Simulation summary

We ran HSE06@PBE on orthorhombic Cl5 I1 Na6 (No. 65) ((001) biaxial strain, ε = +0.5%) and found that its computed direct band gap is 5.671 eV.
We ran LDA on rhombohedral As1 F1 Mg2 (No. 160) and found that its computed direct band gap is 1.224 eV.
When monoclinic Ge1 O6 Si1 W1 (No. 3) is calculated with TPSS, the computed direct band gap is 1.121 eV.
When perovskite potassium zinc trifluoride (No. 221) (+1% strain applied along the [001] axis) is calculated with GW (G0W0@PBE), the computed direct band gap is 8.851 eV.